Simulation summary

- Zr₂Pd₄ZnAl (P-3m1): r²SCAN formation energy from the elements -0.76 eV per atom